First-principles data

| crystal | system | method | remark | adsorbate binding energy E<sub>b</sub> (more negative = stronger binding) [eV] |
|---|---|---|---|---|
| CoCp2 adsorbed on Si(100)-(2×1), with one NH2 and one H on each dimer, and every NH2 on the same side of the row | associative (non-dissociative) adsorption at 0.85 nm⁻² | r2SCAN+rVV10 | not checked against measurements | -0.64 |